Calculated properties

In2 Pb1 S2 Te2 (R3m); optB88-vdW; volume: 29.0 Å³ per atom
Ca1 Ir1 Sn3 (I4mm); PET-OMat-S (machine-learned potential); formation energy: -0.40 eV per atom
NaCdIrH6 (F-43m); HSE06; calculated smallest direct gap: 5.135 eV
ordered WS0.5TeSe0.5 (Cm); rVV10 (remark: doubtful: it relaxed to a cell whose proportions differ from the given one's by over 8%); hole mass (harmonic mean over directions): 1.041 m_e; shear modulus (Hill average): 31.62 GPa; Young's modulus (Hill average): 77.39 GPa; highest zone-centre vibration of the computed cell: 372.4 cm⁻¹; energy of mixing from W2STe3 and W2SSe3 in the P3m1 structure: 10.36 meV/atom; Poisson's ratio (Hill average): 0.224
TiAgZnIn (P4mm); GAM; density of states within about 0.2 eV of the Fermi level: 0.659 states/eV per atom; mean Fermi velocity: 3.530 10⁵ m/s
Ag1 Rh2 Zn3 (P4/mmm); SevenNet-l3i5 (machine-learned potential); shear modulus (Hill average): 24.48 GPa; Young's modulus (Hill average): 69.26 GPa; elastic constant C11: 138.8 GPa; elastic constant C12: 132.8 GPa; elastic constant C13: 128.2 GPa; elastic constant C33: 168.0 GPa
ordered InP0.5As0.25Sb0.25 (P3m1); r2SCANh+SOC; calculated smallest direct gap: 0.339 eV
ordered Ba0.25Sr0.25Ca0.5N2 (P2); r2SCAN; mean distance from Sr to its 10 nearest neighbours: 2.753 Å; mean distance from Ba to its 10 nearest neighbours: 2.834 Å
Ir5 V3 (Amm2); MS-PBEl; density of states within about 0.2 eV of the Fermi level: 0.733 states/eV per atom
Al3 Fe2 (P-3m1), in the unit cell of Fe2Ga3; PBEsol; density of states within about 0.2 eV of the Fermi level: 0.842 states/eV per atom; spin polarisation near the Fermi level: -53.84 %; largest spin moment on one atom: 1.735 μB
Au3 Nb1 Se2 Te2 (Cmm2), in the unit cell of Ag3NbSe2Te2; PBEsol (remark: doubtful); mean electronic relative permittivity: 9.631; long-wavelength refractive index (mean over directions): 3.103
Au1 Cu1 Dy2 (Fm-3m); HSE06; density of states within about 0.2 eV of the Fermi level: 2.936 states/eV per atom; spin polarisation near the Fermi level: -86.42 %; largest spin moment on one atom: 4.925 μB
AlB3N3P (R3m); HSE06; bulk modulus: 238 GPa
ordered Ga2S2Te0.5Se0.5 (Imm2); PBEsol; shear modulus (Hill average): 19.88 GPa; Young's modulus (Hill average): 48.26 GPa; highest zone-centre vibration of the computed cell: 380.2 cm⁻¹; energy of mixing from Ga2S2Te and Ga2S2Se in the I41md structure: 1.652 meV/atom; Poisson's ratio (Hill average): 0.214; longitudinal speed of sound in a polycrystal: 3.641 km/s
Na2PbHgCl6 (R3); HSE06; formation energy: -1.32 eV per atom
zinc-blende magnesium selenide, strained +1.2% in shear between [001] and [110]; PBEsol; calculated smallest direct gap: 2.479 eV; vs measured: unstrained MgSe (zincblende, F-43m): band gap = 4.0 eV
barium yttrium oxide (BaY2O4) (Fd-3m); PET-OMAD-S (machine-learned potential); lowest optical phonon at the zone centre (negative if imaginary): -67.49 cm⁻¹
Mg1 Mn3 S1 Te3 (C2); r2SCAN; formation energy: -0.81 eV per atom
Ba2In3Ge (R-3m); r2SCAN; elastic constant C33: 61.88 GPa; elastic constant C44: 26.97 GPa; Poisson's ratio (Hill average): 0.231; longitudinal speed of sound in a polycrystal: 3.366 km/s; transverse speed of sound in a polycrystal: 1.990 km/s; elastic Debye temperature: 212.4 K
ordered Sc0.5In0.5N (C2/m), +1.2% strain applied along the [001] axis; PBEsol; energy relative to the unstrained cell: 1.347 meV/atom; uniaxial stress, positive in tension: 3.198 GPa
Mo2 Nb1 Re1 Se8 (Pmm2), (010)-plane biaxial strain: -1.5%; TM; density of states within about 0.4 eV of the Fermi level: 0.444 states/eV per atom
La3Tl3S3TeSe2 (Cm), +5.4% shear strain between [100] and [010]; PBEsol; static dielectric constant: 21.6
Re1 S3 Ta1 Te1 (P3m1); LDA; volume: 18.4 Å³ per atom
Bi1 Br3 Cd1 Cl3 Rb1 (P1); PBEsol; elastic Debye temperature: 108.6 K
Sr2PtRh3 (R-3m); PBEsol; volume: 18.6 Å³ per atom
Cl1 H2 Se1 (P1); rVV10 (remark: doubtful); lattice constant a: 3.991 Å; lattice constant b: 6.125 Å
Ag1 As1 Ca1 Sr1 (F-43m); PBEsol; shear modulus (Hill average): 27.41 GPa; Young's modulus (Hill average): 68.56 GPa; elastic constant C11: 94.73 GPa; elastic constant C12: 21.38 GPa; elastic constant C44: 22.53 GPa; Poisson's ratio (Hill average): 0.251
Cu2 Fe1 Pd3 (P4/mmm); PBEsol; formation energy: -0.09 eV per atom
ordered In0.25Ga0.25Al0.5N (Pmm2); DD-r2SCANH; calculated band gap: 3.55 eV
Ag4 Au4 Ge1 (I4/mmm); PBEsol; lowest optical phonon at the zone centre (negative if imaginary): 60.34 cm⁻¹
As1 F1 S1 Se4 (P1); r2SCAN+D3(BJ); hole mass (harmonic mean over directions): 0.668 m_e; shear modulus (Hill average): 7.13 GPa; Young's modulus (Hill average): 18.14 GPa; highest zone-centre vibration of the computed cell: 530.6 cm⁻¹; Poisson's ratio (Hill average): 0.273
ordered CuInS0.5TeSe0.5 (P1); SCAN (remark: doubtful: it includes the strain energy of another functional's geometry); formation energy: -0.42 eV per atom